First-principles data

r2SCAN on HSE06 geometries run on monoclinic hafnium oxide [P21/c, #14], Sr_Hf-Zr_Hf associate, charge -1, spin 1/2, about C1 symmetry, nucleus: Hf with 7 O at 1.97 to 2.28 Å, 2.1 Å from the atom with the most spin (remark: the isotropic part lacks core polarization) finished: ¹⁷⁷Hf isotropic hyperfine parameter a_iso = -19.5 MHz, ¹⁷⁷Hf anisotropic hyperfine parameter b (A∥ = a + 2b) = -1.07 MHz
hybrid DFT (HSE06) run on HZO [Pc, #7], Ta_Hf-Y_Zr associate, polar orthorhombic phase, Hf and Zr in alternate (001) planes, charge +1, spin 1/2, about C1 symmetry, nucleus: Hf with 7 O at 2.09 to 2.26 Å, 2.11 Å from the atom with the most spin (remark: a lower, rearranged state exists; the isotropic part lacks core polarization) finished: ¹⁷⁷Hf isotropic hyperfine parameter a_iso = -19.1 MHz, ¹⁷⁷Hf anisotropic hyperfine parameter b (A∥ = a + 2b) = -0.63 MHz